Computed values

CaCu2Al2 (space group I4/mmm), (100) surface, 8.3 Å film / LDA (remark: doubtful: it includes the strain energy of another functional's geometry) / surface energy σ: 1.4 J/m^2